First-principles data

With DD-PBE0 on HSE06 geometries, we obtain for a vacancy of Zn next to a vacancy of Zn in InGaZnO4 (P2/m) (Ga and Zn ordered in rows, charge -1, spin 1/2, about C1 symmetry, nucleus: O with 1 O at 1.31 Å and 1 Ga at 2.00 Å, 1.31 Å from the atom with the most spin) an a_iso(¹⁷O) of -43.4 MHz, an anisotropic part b of the ¹⁷O hyperfine interaction (A∥ = a_iso + 2b) of -82.1 MHz, an oxygen-17 quadrupole coupling constant (QCC) of -13.7 MHz and an integrated spin magnetization in the atom's Voronoi volume of 0.469 electrons.
With DD-PBE0 on HSE06 geometries, we obtain for a substitutional copper impurity at the silicon site (CuSi) in α-quartz silica (charge +1, spin 2, about C2 symmetry, nucleus: O with 2 Si at 1.59 to 1.63 Å, 4.22 Å from the atom with the most spin, mean of 2 alike) (remark: a lower, rearranged state exists) an a_iso(¹⁷O) of -2.18 MHz, an anisotropic part b of the ¹⁷O hyperfine interaction (A∥ = a_iso + 2b) of -1.30 MHz, an oxygen-17 quadrupole coupling constant (QCC) of -5.32 MHz and an integrated spin magnetization in the atom's Voronoi volume of 0.024 electrons.
With r²SCAN on HSE06 geometries, we obtain for C on Al's site next to N on O's site in alpha-Al2O3 (R-3c) (charge -1, spin 1/2, about C1 symmetry, nucleus: O with 1 C at 1.44 Å and 3 Al at 1.94 to 2.13 Å, 1.44 Å from the atom with the most spin) (remark: this charge is never the stable one; in a test radical the isotropic part was over 25% off the all-electron value) an a_iso(¹⁷O) of -26.3 MHz and an anisotropic part b of the ¹⁷O hyperfine interaction (A∥ = a_iso + 2b) of -10.8 MHz.
Calculations on a substitutional silicon impurity at the hafnium site (SiHf) in o-hafnium oxide (Pca21) (charge -1, spin 1/2, about C1 symmetry, nucleus: O with 3 Hf at 2.08 to 2.14 Å, 2.6 Å from the atom with the most spin) with PBEsol on HSE06 geometries (remark: the electron may be partly the host's own) yield an a_iso(¹⁷O) of -45.8 MHz, an anisotropic part b of the ¹⁷O hyperfine interaction (A∥ = a_iso + 2b) of -4.77 MHz, an oxygen-17 quadrupole coupling constant (QCC) of -1.01 MHz and an integrated spin magnetization in the atom's Voronoi volume of 0.052 electrons.